formula & space group & system & functional & volume [Å³/atom] \\
\hline
HfTaTi2O8 & Pmmm & +0.5% biaxial strain in the (001) plane & PBEsol & 11.4 \\